DFT results

PBEsol on HSE06 geometries run on SiO2 on Si(001) (model 2), interstitial H (charge -1; 3.8 Å into the amorphous SiO2 from the interface; nearest its centre are H at 0.0 Å, Si at 1.5 Å and O at 2.2 Å) in a stack (remark: atoms' shifts narrowly missed their lab check; one small model of the interface) finished: defect-induced O 1s core-level binding energy shift (initial-state approximation, single atom at 3.6 Å from the defect centre, higher-valued of 2 groups there) = -0.45 eV, initial-state shift in the 2p binding energy of one silicon atom caused by the defect centered 3.6 Å away = -0.48 eV, initial-state shift in the 1s binding energy of one oxygen atom caused by the defect centered 3.7 Å away = -0.87 eV, initial-state shift in the 2p binding energy of one silicon atom caused by the defect centered 3.9 Å away = -0.47 eV
PBEsol on HSE06 geometries run on monoclinic HfO2(001) on amorphous SiO2, O vacancy (charge 0; 1.8 Å into the monoclinic HfO2 from the interface; nearest its centre are Hf at 1.9 Å, Hf at 2.1 Å and Hf at 2.2 Å) in a stack (remark: atoms' shifts narrowly missed their lab check; one small model of the interface) finished: mean initial-state O 1s core-electron binding energy shift (ΔCEBE) induced by the defect on 2 atoms lying 2.8 Å from its centre, the higher in value of 2 classes at that radius = 0.11 eV, mean initial-state O 1s core-level shift (CLS) in binding energy due to the defect for 4 atoms at 3.0 Å from its centre = 0.03 eV, initial-state shift in the 1s binding energy of one oxygen atom caused by the defect centered 3.5 Å away = -0.02 eV, initial-state shift in the 4f binding energy of one hafnium atom caused by the defect centered 3.5 Å away = 0.04 eV, mean initial-state O 1s core-level shift (CLS) in binding energy due to the defect for 2 atoms at 3.6 Å from its centre = 0.01 eV, initial-state shift in the 1s binding energy of one oxygen atom caused by the defect centered 3.7 Å away = -0.03 eV